formula	symmetry	system	theory	remark	result
tin mercury sulfide SnHgS$_{2}$	P-1, #2	-	SevenNet-0 (machine-learned potential)	doubtful	volume 25.7 Å³/atom
intermetallic TiRh$_{2}$(010)	Cmmm, #65	11.8 Å slab	r2SCAN	-	work function 4.90 eV
intermetallic Au$_{6}$AgSn	P-6m2, #187	neutral antisite silver on the gold sublattice (site 2 of 2), 24-atom supercell, referenced to the pure elements	PET-OMat-S (machine-learned potential)	-	formation energy -0.06 eV
Sc2V3O8	C2/m	(100) surface, 5.0 Å film	HSE06	-	largest spin moment on one atom 1.492 μB
manganese platinum sulfide Mn$_{3}$PtS$_{8}$	R-3m, #166	2D slab, 2-layer	HSE06	-	ionization energy 6.22 eV
Ta$_{2}$Nb$_{2}$As$_{3}$P$_{5}$	P1, #1	-	r2SCAN	-	shear modulus (Hill average) 110.5 GPa; Young's modulus (Hill average) 267.8 GPa; energy of mixing from TaNbAs4 and TaNbP4 in the Cm structure 16.91 meV/atom; Poisson's ratio (Hill average) 0.212; longitudinal speed of sound in a polycrystal 6.292 km/s; transverse speed of sound in a polycrystal 3.806 km/s
intermetallic Hf$_{2}$CuGa$_{2}$	P4/mbm, #127	-	PBEsol	doubtful	density of states within about 0.2 eV of the Fermi level 0.400 states/eV per atom
intermetallic Ca$_{2}$Au$_{2}$Zn(100)	P4/mbm, #127	11.0 Å slab	PBEsol+D3	-	work function 2.84 eV